DFT results

the reaction MoO2Cl2* → MoOCl2* + O* on Mo/Si-terminated tetragonal MoSi2(110) / harmonic transition-state theory on optB88-vdW//rev-vdW-DF2 (remark: the same calculation in rev-vdW-DF2 missed its lab check on barriers; it probably has a faster way to split) / log10 of the forward rate constant in s⁻¹ (200 °C) 8.9 / log10 of the forward rate constant in s⁻¹ (300 °C) 9.6 / log10 of the forward rate constant in s⁻¹ (400 °C) 10.1 / log10 of the backward rate constant in s⁻¹ (300 °C, per site at unit coverages) 6.8 / log10 of the reaction probability per collision from the gas (300 °C) 0.0
cyclopentadiene dehydrogenation (C5H6* → C5H5* + H*) on Ni/Si-terminated NiSi(111) / harmonic transition-state theory on RPBE//rev-vdW-DF2 / log10 of the forward rate constant in s⁻¹ (200 °C) 5.6 / log10 of the forward rate constant in s⁻¹ (300 °C) 6.9 / log10 of the forward rate constant in s⁻¹ (400 °C) 7.9 / log10 of the backward rate constant in s⁻¹ (300 °C, per site at unit coverages) 2.9 / log10 of the reaction probability per collision from the gas (300 °C) -5.7
elementary step CHNH2* → CHNH* + H* at the Al/Ir-terminated (110) surface of IrAl / harmonic transition-state theory on rev-vdW-DF2 (remark: this method missed its lab check on barriers) / log10 of the forward rate constant in s⁻¹ (200 °C) 4.7 / log10 of the forward rate constant in s⁻¹ (300 °C) 6.1 / log10 of the forward rate constant in s⁻¹ (400 °C) 7.0 / log10 of the backward rate constant in s⁻¹ (300 °C, per site at unit coverages) 3.0
elementary step CH2NH2* + * → CH2* + NH2* on Ni(111) / harmonic transition-state theory on RPBE//rev-vdW-DF2 / log10 of the forward rate constant in s⁻¹ (200 °C) 1.3 / log10 of the forward rate constant in s⁻¹ (300 °C) 3.4 / log10 of the forward rate constant in s⁻¹ (400 °C) 4.9 / log10 of the backward rate constant in s⁻¹ (300 °C, per site at unit coverages) 2.5